Simulation summary

Formula & Symmetry & System & Functional & Remark & Result \\
\hline
(101) low-temperature Ni₃Sn₂ surface & - & terminated by NiSn over 2 Ni & DFT-r2SCAN & - & outer atoms move out from slab middle (Sn) -0.06 Å; outer atoms move out from slab middle (Ni) -0.19 Å \\
zircon-type ZrSiO₄ & - & v_Si–P_Si center & DFT-HSE06 & the host may rearrange around P_Si–v_Si(+3); P_Si–v_Si(+3) has rearranged away from the named sites; P_Si–v_Si can rearrange into a lower defect; a lower state of P_Si–v_Si(+3) may be missing; v_Si(0) can rearrange into a lower defect; the host may rearrange around v_Si(0); v_Si can rearrange into a lower defect & binding energy (positive if they attract) (P_Si(+1) + v_Si(0) + 2 h⁺ → P_Si–v_Si(+3)) 1.77 eV \\
(001) Hg₃BeS₄ surface & I4̄2m & terminated by a half-occupied layer of Hg over 2 S & DFT-r2SCAN & - & tensile surface stress averaged over directions 0.0 N/m \\
AgPO₃ & P2₁/c & Cd_Ag center & r2SCAN with HSE06 band edges & - & unpaired electrons (charge +1) 0.00; unpaired electrons (charge 0) 1; unpaired electrons (charge -1) 0.00 \\
(001) Mg₂Cd₂TeSe₃ surface & C2 & terminated by a half-occupied layer of Cd over Te, from the bulk band edges & DFT-HSE06 & - & electron affinity 3.93 eV \\
Zr5C4O & R-3m & (0001) surface, ending in Zr over C & DFT-r2SCAN & - & work function 4.60 eV \\
forsterite (Mg2SiO4) & Pnma & (010) surface, ending in half a plane of Mg over O & DFT-r2SCAN & - & outer atoms move out from slab middle (Mg) -0.24 Å \\
C₁₅H₁₃F & Cc & v_C center, 4a site (0.05, 0.09, 0.11), in equilibrium with the host's decomposition products & r2SCAN+rVV10 with HSE06 band edges & - & formation energy with Fermi level in mid gap 0.69 eV \\
beta-Si₃N₄ & P6₃/m & Si_N–P_Si center & DFT-HSE06 & P_Si–Si_N(-1) can rearrange into a lower defect; P_Si–Si_N can rearrange into a lower defect & binding energy (positive if they attract) (P_Si(0) + Si_N(-1) → P_Si–Si_N(-1)) 5.01 eV \\
(101̄) BaP₂ surface & P2₁/c & terminated by Ba over Ba and P, from the bulk band edges & DFT-HSE06 & - & electron affinity 2.24 eV \\
Pr₂AuP₂O & C2/m & - & DFT-r2SCAN & - & states at Fermi level with spin-orbit coupling 0.06 per eV per atom \\
rhombohedral BS & - & F_S center & r2SCAN+rVV10 with HSE06 band edges & - & emission width at 300 K (electron capture at charge +1) 0.29 eV \\